r2SCAN+U predicts that Ni4 O9 Ta2 [P-3c1] has a B/G of 2.49, a longitudinal elastic wave velocity (v$_{l}$) of 6.17 km s⁻¹, a v$_{t}$ of 3.16 km s⁻¹, an average sound speed v$_{avg}$ of 3.54 km s⁻¹, a Debye temperature of 480 K and a κ$_{L}$,min of 1.4 W/mK.